With RPBE//rev-vdW-DF2, we obtain for the reaction AlH3(N(CH3)3)* → AlH3* + N(CH3)3* on Al-terminated RuAl(100) precovered with 13.0 F per nm² (1.07 nm² cell) (remark: the layer rearranges into a higher form than its reference, and a lower one may exist; an adsorbed state may be short-lived; the surface itself rearranges; only an estimate, as no saddle converged) an activation barrier from the adsorbed reactant of 1.27 eV.

Calculations on the reaction CoCp(CO)2* → Co(cyclo[CCHCHCHCH])(CO)2* + H* on Si-terminated CoSi2(111) precovered with 2.0 (Cp) per nm² (1.49 nm² cell) with r2SCAN+rVV10//rev-vdW-DF2 (remark: the same calculation in rev-vdW-DF2 missed its lab check on clean surfaces' barriers; the layer rearranges into a higher form than its reference, and a lower one may exist; the search may have missed a lower arrangement of the layer) yield an activation barrier from the adsorbed reactant of 1.17 eV, an energy of the transition state relative to the gas-phase reactant of -0.16 eV and an energy of the transition state less that on the clean surface, both relative to the gas of 0.82 eV.

With optB88-vdW//rev-vdW-DF2, we obtain for the COH* → OH* + C* step on the Si-terminated (021) surface of ZrSi<sub>2</sub> (axes c < a < b) (remark: the same calculation in rev-vdW-DF2 missed its lab check) an activation barrier from the adsorbed reactant of 0.30 eV.

With RPBE//rev-vdW-DF2, we obtain for the reaction HN(CH3)2* → N(CH3)2* + H* on Al-terminated γ-TiAl(110) precovered with 8.8 C per nm² (1.37 nm² cell) (remark: the surface itself rearranges; the layer rearranges into a lower form than its reference; the layer has a lower arrangement that the search missed; counts from the reactant's rearranged layer; may include a further rebuilding of the surface; the layer is metastable) an activation barrier from the adsorbed reactant of 0.50 eV.

Calculations on the reaction N2H4* → 2 NH2* on Ir(111) precovered with 1.2 (EtCp) per nm² (1.61 nm² cell) with optB88-vdW//rev-vdW-DF2 (remark: the same calculation in rev-vdW-DF2 missed its lab check on clean surfaces' barriers) yield an activation barrier from the adsorbed reactant of 0.35 eV and a reverse activation barrier from the separately adsorbed products of 1.39 eV.

With RPBE//rev-vdW-DF2, we obtain for N<sub>2</sub>O* → N<sub>2</sub>* + O* on Ru(0001) with 2.9 trimethylenemethane units per nm² preadsorbed (1.02 nm² cell, tmm: trimethylenemethane) (remark: the saddle has no imaginary mode on a rigid slab; the saddle is mainly another motion than the bond's breaking; the reactant is unbound in this method, so this means little) an activation barrier from the adsorbed reactant of 0.12 eV.

With optB88-vdW//rev-vdW-DF2, we obtain for the reaction CH3CHNCH3* → CH3CNCH3* + H* on Al-terminated Ni2Al3(10-11) (remark: the same calculation in rev-vdW-DF2 missed its lab check) an activation barrier from the adsorbed reactant of 0.57 eV and an energy of the transition state relative to the gas-phase reactant of -1.82 eV.

With r2SCAN+rVV10//rev-vdW-DF2, we obtain for the reaction Ta(NH3)Cp2* → Ta(NH3)(Cp)* + (Cp)* on N-terminated ε-TaN(10-11) (remark: the same calculation in rev-vdW-DF2 missed its lab check; a much lower path may exist; an earlier saddle may be higher; only an estimate, as no saddle converged) an activation barrier from the adsorbed reactant of 1.34 eV.

With r2SCAN+rVV10//rev-vdW-DF2, we obtain for the reaction Si<sub>3</sub>H<sub>8</sub>* → SiH<sub>3</sub>SiH<sub>2</sub>SiH<sub>2</sub>* + H* on Ni/Si-terminated NiSi(111) precovered with 1.9 (EtCp) per nm² (1.54 nm² cell) (remark: the same calculation in rev-vdW-DF2 missed its lab check on clean surfaces' barriers; a lower path, on which other bonds change too, may exist) an activation barrier from the adsorbed reactant of 0.64 eV, a reverse activation barrier from the separately adsorbed products of 1.86 eV and an energy of the transition state relative to the gas-phase reactant of -0.15 eV.

With optB88-vdW//rev-vdW-DF2, we obtain for the AlClI<sub>2</sub>* → AlI<sub>2</sub>* + Cl* step on a θ-CuAl<sub>2</sub>(101) slab with mixed Al/Cu termination (remark: the same calculation in rev-vdW-DF2 missed its lab check) an activation barrier from the adsorbed reactant of 0.14 eV and an energy of the transition state relative to the gas-phase reactant of -1.76 eV.

With r2SCAN+rVV10//rev-vdW-DF2, we obtain for the elementary step cyclo[C(CH<sub>3</sub>)CHCCHCH]* → cyclo[C(CH<sub>2</sub>)CHCCHCH]* + H* on D0₂₃-type ZrAl<sub>3</sub>(110) with Al termination (remark: the same calculation in rev-vdW-DF2 missed its lab check) an activation barrier from the adsorbed reactant of 1.26 eV.

Calculations on the surface reaction SiH<sub>2</sub>Cl_ads → SiH<sub>2</sub>_ads + Cl_ads on Ti<sub>5</sub>Si<sub>3</sub>(0001), Si/Ti termination with r2SCAN+rVV10//rev-vdW-DF2 (remark: the same calculation in rev-vdW-DF2 missed its lab check; run without spin, with rev-vdW-DF2's change with spin added; the program warned about an electronic state; the barrier may be too low, as DFT didn't follow the whole path) yield an activation barrier from the adsorbed reactant of 0.57 eV.

With RPBE//rev-vdW-DF2, we obtain for the reaction HfF* → Hf* + F* on Hf/N-terminated HfN(100) an activation barrier from the adsorbed reactant of 1.49 eV.

With optB88-vdW//rev-vdW-DF2, we obtain for the elementary step SiBr<sub>3</sub>* + * → SiBr<sub>2</sub>* + Br* on Mo<sub>5</sub>Si<sub>3</sub>(110) with Si termination (remark: the same calculation in rev-vdW-DF2 missed its lab check; further bonds break past the saddle) an activation barrier from the adsorbed reactant of 0.16 eV.

Calculations on H abstraction from H<sub>2</sub>O* to give OH* and H* on Mo(321) bearing 1.2 PhEt per nm² (1.67 nm² cell, PhEt: ethylbenzene) with r2SCAN+rVV10//rev-vdW-DF2 (remark: the same calculation in rev-vdW-DF2 missed its lab check on clean surfaces' barriers) yield an activation barrier from the adsorbed reactant of 0.44 eV and a reverse activation barrier from the separately adsorbed products of 2.39 eV.

Calculations on the reaction AlH3(N(CH3)3)* → AlH3* + N(CH3)3* on Al-terminated Al3Ta(110) precovered with 5.7 I per nm² (1.4 nm² cell) with optB88-vdW//rev-vdW-DF2 (remark: the same calculation in rev-vdW-DF2 missed its lab check on clean surfaces' barriers; the layer rearranges into a higher form than its reference, and a lower one may exist; an adsorbed state may be short-lived; the surface itself rearranges; only an estimate, as no saddle converged) yield an activation barrier from the adsorbed reactant of 1.25 eV.

Calculations on the reaction Ni(CH2CHCH2)2* → Ni(CH2CHCH2)(CH2CCH2)* + H* on Ni-terminated δ-Ni2Si(100) (axes b < a < c) precovered with 8.6 SiCl per nm² (1.05 nm² cell) with r2SCAN+rVV10//rev-vdW-DF2 (remark: the same calculation in rev-vdW-DF2 missed its lab check on clean surfaces' barriers; the layer has a lower arrangement that the search missed; the surface itself rearranges; the layer rearranges into a higher form than its reference, and a lower one may exist; the barrier may be too low, as DFT didn't follow the whole path) yield an activation barrier from the adsorbed reactant of 5.09 eV and an energy of the transition state relative to the gas-phase reactant of 4.55 eV.

With RPBE//rev-vdW-DF2, we obtain for the reaction Ni(tmeda)* → Ni(CH3N(CH2)CH2CH2N(CH3)CH3)* + H* on Al-terminated NiAl(100) (tmeda: tetramethylethylenediamine) (remark: the barrier may be too low, as DFT didn't follow the whole path) an activation barrier from the adsorbed reactant of 1.38 eV.

Calculations on the surface reaction CH<sub>3</sub>CHCH<sub>2</sub>* → CH<sub>2</sub>CHCH<sub>2</sub>* + H* over IrSi(011), Si-terminated, axes b < a < c, with a preadsorbed Cl density of 5.1 per nm² (1.57 nm² cell) with rev-vdW-DF2 (remark: this method missed its lab check on clean surfaces' barriers; the layer rearranges into a higher form than its reference, and a lower one may exist) yield an activation barrier from the adsorbed reactant of 0.48 eV, a reverse activation barrier from the separately adsorbed products of 0.62 eV and an energy of the transition state less that on the clean surface, both relative to the gas of 0.40 eV.

With RPBE//rev-vdW-DF2, we obtain for the reaction Mo(PF3)6* → Mo(PF3)5* + PF3* on Si-terminated tetragonal MoSi2(112) precovered with 1.8 PF3 per nm² (1.65 nm² cell) (remark: the layer rearranges into a lower form than its reference; counts from the reactant's rearranged layer; the reactant is unbound in this method, so this means little) an activation barrier from the adsorbed reactant of 1.58 eV.

Calculations on the reaction Rh(EtCp)(cod)* → Rh(cyclo[C(CHCH3)CHCHCHCH])(cod)* + H* on Rh(211) precovered with 11.2 H per nm² (1.78 nm² cell, cod: 1,5-cyclooctadiene) with optB88-vdW//rev-vdW-DF2 (remark: the same calculation in rev-vdW-DF2 missed its lab check on clean surfaces' barriers; an adsorbate's ring lies on the surface, and has nearly left its metal) yield an activation barrier from the adsorbed reactant of 0.74 eV.

Calculations on the reaction HI* → H* + I* on Si-terminated NbSi<sub>2</sub>(10-12) precovered with 7.8 F per nm² (1.53 nm² cell) with RPBE//rev-vdW-DF2 (remark: the surface itself rearranges; the layer rearranges into a lower form than its reference; the layer has a lower arrangement that the search missed; the barrier may be too high, as the path starts above the reactants' lowest state; counts from the reactant's rearranged layer; the top may be too high, as its layer is in a higher form than the reactant's; the reactant is unbound in this method, so this means little) yield an activation barrier from the adsorbed reactant of 0.80 eV.

With optB88-vdW//rev-vdW-DF2, we obtain for SiCl<sub>3</sub>OH_ad → SiCl<sub>3</sub>_ad + OH_ad on O-precovered Mo<sub>3</sub>Si(110) (Si-term., 11.8 O_ad/nm²) (1.35 nm² cell) (remark: the same calculation in rev-vdW-DF2 missed its lab check on clean surfaces' barriers; the surface itself rearranges; it may split as it lands; the layer has a lower arrangement that the search missed; only an estimate, as no saddle converged) an activation barrier from the adsorbed reactant of 1.96 eV.

Calculations on the reaction Al(CH3CH(CH2)CH3)3* → Al(CH3CH(CH2)CH3)2* + CH3CH(CH2)CH3* on Al/Cu-terminated η2-CuAl(001) (axes b < c < a) with optB88-vdW//rev-vdW-DF2 (remark: the same calculation in rev-vdW-DF2 missed its lab check; a pose with a barely broken bond is lower) yield an activation barrier from the adsorbed reactant of 0.17 eV.